{"compound": "PdPt4Zn5", "space_group": "No. 123", "system": "(110) slab, 6.0 Å film", "method": "HSE", "remark": "doubtful: it includes the strain energy of another functional's geometry", "surface energy [J/m2]": 1.6}
{"compound": "Ca3Sn", "space_group": "No. 194", "system": "(0001) slab, 11.1 Å film", "method": "HSE", "remark": "doubtful: it includes the strain energy of another functional's geometry", "surface energy [J/m2]": 0.7}
{"compound": "As2TiZr", "space_group": "No. 164", "system": "(11-20) slab, 3.7 Å film", "method": "SevenNet-l3i5 (machine-learned potential)", "surface energy [J/m2]": 1.0}
{"compound": "Ag2SrZn", "space_group": "No. 160", "system": "(11-20) slab, 9.1 Å film", "method": "HSE", "remark": "doubtful: it includes the strain energy of another functional's geometry", "surface energy [J/m2]": 0.7}
{"compound": "InTa4", "space_group": "No. 87", "system": "(001) slab, 6.9 Å film", "method": "r²SCAN", "surface energy [J/m2]": 2.5}
{"compound": "Au2Nb", "space_group": "No. 191", "system": "(11-20) slab, 11.6 Å film", "method": "PET-OMat-S (machine-learned potential)", "surface energy [J/m2]": 1.6}
{"compound": "Sn5SSe4", "space_group": "I4/mmm", "system": "(110) surface, 11.8 Å film", "method": "LDA", "remark": "doubtful: it includes the strain energy of another functional's geometry", "surface energy [J/m2]": 0.3}
{"compound": "P2PdRhSr", "space_group": "No. 119", "system": "(100) slab, 4.1 Å film", "method": "HSE", "remark": "doubtful: it includes the strain energy of another functional's geometry", "surface energy [J/m2]": 0.8}
{"compound": "CuIrO4", "space_group": "No. 109", "system": "(110) slab, 4.4 Å film", "method": "LDA", "remark": "doubtful: it includes the strain energy of another functional's geometry", "surface energy [J/m2]": 1.5}
{"compound": "NiV8", "space_group": "No. 139", "system": "(100) slab, 4.3 Å film", "method": "GGA-PBEsol", "remark": "doubtful: the cells may be in different spin or electronic states, so their differences needn't come from the stated change", "surface energy [J/m2]": 3.2}
{"compound": "BaGaO5Ta", "space_group": "No. 15", "system": "(110) slab, 10.7 Å film", "method": "SevenNet-l3i5 (machine-learned potential)", "surface energy [J/m2]": 0.6}
{"compound": "RbMnVCl6", "space_group": "P312", "system": "(11-20) surface, 6.3 Å film", "method": "SevenNet-l3i5 (machine-learned potential)", "surface energy [J/m2]": 0.1}